r2SCAN meta-GGA run on InGaZnO4 (amorphous, low density, 5.24 g/cm³), In atom (with a share of the trapped electrons; neighbours O at 2.13, 2.19, 2.21 and 2.29 Å; nearest metal In at 2.81 Å; 1.84 Å from the defect) at an O vacancy (charge 0; the missing O was bonded to 2 In and 1 Ga; nearest metals In at 1.7 Å, In at 1.8 Å, Ga at 2.2 Å, Ga at 2.9 Å and In at 3.4 Å) (remark: not checked against measurements; a learned potential made the glass; with the core hole its sign may differ) finished: In 1s BE shift (initial state only) vs. mean In BE of the defect-free film = 0.03 eV, initial-state ΔBE(In 1s) vs. the same atom without the defect = 0.10 eV
transition-state theory on ωB97M-V//r2SCAN+rVV10 run on model SiOCH: methylated a-SiO2, 2.8 Si-CH3 nm⁻², 1.4 OH nm⁻², MoO2Cl2 adsorbed on a full inhibitor layer of butylphosphonic acid (bound by BuPO3H2 + OH* → PC4H10O3* + H2O; 0.7 per nm²), 1.45 nm² cell (remark: not checked against measurements; one patch of a glass that a learned potential made; the slab may have a lower form; with estimated vibrations) finished: activation energy for molecular desorption from the Arrhenius equation at 400 °C = 0.78 eV, log10(k_des/s⁻¹) for molecular desorption at 250 °C = 9.8, log10(k_des/s⁻¹) for molecular desorption at 400 °C = 11.5, log10(k_des/s⁻¹) for molecular desorption at 550 °C = 12.5